Calculated properties

ClF3 adsorption on NH2- and H-covered Si(100)-2×1, one NH2 and one H per dimer, all NH2 on the same side of the row, molecular adsorption, coverage 0.85 nm⁻² by rev-vdW-DF2//r2SCAN+rVV10 (remark: not checked against measurements; at best metastable, as a reacted form is lower in r2SCAN+rVV10) -> adsorption energy (negative if bound) -1.34 eV
coherent epitaxial film of Al0.25Ga0.75N on the (0001) surface of GaN, Al atom (bonded to 4 N at 1.89 to 1.90 Å; 6.1 Å into the Al0.25Ga0.75N from the interface at the N face (000-1) of GaN) in a stack by r2SCAN ΔSCF on HSE06 geometries (remark: atoms' shifts narrowly missed their lab check; one small model of the interface; the alloy is an ordered stand-in; the frozen core made Al's shifts 12% off in test molecules) -> core-level Al 2p binding-energy shift (relative to the mean line inside the Al0.25Ga0.75N) -0.01 eV
gaseous SCl3, name: sulfur trichloride by B2GP-PLYP-D3(BJ)//ωB97X-D3(BJ) (remark: not checked against measurements) -> vertical ionization energy 9.45 eV, vertical electron affinity 2.75 eV, anion vertical detachment energy 4.29 eV
the reaction SiHF2* → SiHF* + F* on Ni-terminated δ-Ni2Si(100) (axes b < a < c) by optB88-vdW//rev-vdW-DF2 (remark: the same calculation in rev-vdW-DF2 missed its lab check) -> activation barrier from the adsorbed reactant 1.06 eV
removal of one neutral iodine atom from a free, rearranged CClI3⁺ ion to leave CClI2⁺ by ωB97M-V//ωB97X-D3(BJ) (remark: not checked against measurements) -> dissociation energy at 0 K 0.09 eV
Al2Cu in I4/mcm, no. 140, off-center Ar on the Cu site by PBEsol + defect scattering theory (remark: not checked against measurements; a host atom left its site as it relaxed) -> residual resistivity in the dilute limit (averaged over directions) 12.8 μΩ cm per at.%
Mo(CO)5* → Mo(CO)4* + CO* on Mo(110) by RPBE//rev-vdW-DF2 (remark: this method puts whole depositions too far uphill) -> reaction energy (each species adsorbed separately) -0.50 eV
clean (111) facet of Cu2O, ordered monolayer of the carboxylic acid C9H18O2 (R-COOH → RCOO* + H*, R = octyl, H* on a surface anion), grafting density 3.23 molecules/nm², 1 per simulation cell by BEEF-vdW on rev-vdW-DF2 geometries (remark: this kind of calculation missed its lab check; such changes were mostly too negative; a non-stoichiometric surface may be more stable; protons moved, so the layer isn't quite the equation's product; includes a rearrangement of the surface) -> change in work function on coating (the step in the vacuum level, with no band bending) -1.33 eV
clean (010)-oriented β-Ga2O3 slab, reaction GaCl3(py)* + 3 H* (on O) → Ga vacancy holding 3 H + GaCl3(py)(g) (py = pyridine) at a top Ga atom (originally bonded to 3 O), periodic surface cell, 1.37 nm² in area by RPBE//r2SCAN+rVV10 (remark: not checked against measurements; a state may be metastable; the surface is metastable, as it has a lower form) -> desorption energy of the etch product 0.84 eV
gas-phase dissociative ionization e⁻ + Co(OMe)2 → Co(OMe)⁺ + OCH3 + 2 e⁻ by r2SCAN-D4//ωB97X-D3(BJ) (remark: not checked against measurements) -> thermochemical threshold energy at 0 K 11.42 eV
amorphous mixed oxide of indium, gallium and zinc in the atomic proportions 1:2:1, O atom (bonded to 2 In and 1 Ga; 3.89 Å from the defect) at interstitial H (charge -1; as a hydroxyl; nearest metals Zn at 2.3 Å, Zn at 2.4 Å, Ga at 2.5 Å, In at 2.7 Å and In at 3.0 Å) by r²SCAN (remark: such values missed their lab check; a learned potential made the glass; metals trap two of the electrons, and in HSE06 such forms are almost never as stable as charge +1) -> quadrupole coupling C_Q of ¹⁷O 3.93 MHz, field-gradient asymmetry η 0.41
gold atom replacing sulfur in a free-standing 2H-WS2 monolayer by HSE06 (remark: such sites, shapes and spins missed their lab check) -> net spin moment (charge +1) 0.0 μB, distance from the Au atom to its nearest neighbour, W (charge +1) 2.74 Å, Bader charge of the Au atom (charge +1) -0.16 e, net spin moment (charge 0) 1 μB, distance from the Au atom to its nearest neighbour, W (charge 0) 2.71 Å, Bader charge of the Au atom (charge 0) -0.21 e